* R-3m KPrS<sub>2</sub>(10-14)/Pbcn rhodium(III) sulfide (100) stack: r2SCAN+rVV10 with HSE06 band edges (remark: 4f levels left out) band offset VBM(KPrS<sub>2</sub>) − VBM(Rh<sub>2</sub>S<sub>3</sub>) -1.21 eV, band offset CBM(KPrS<sub>2</sub>) − CBM(Rh<sub>2</sub>S<sub>3</sub>) 0.72 eV
* P4<sub>1</sub>2<sub>1</sub>2 silica(001)/Pca2<sub>1</sub> zirconia(100) stack: r2SCAN+rVV10 with HSE06 band edges band offset VBM(SiO<sub>2</sub>) − VBM(ZrO<sub>2</sub>) -0.96 eV, band offset CBM(SiO<sub>2</sub>) − CBM(ZrO<sub>2</sub>) 1.10 eV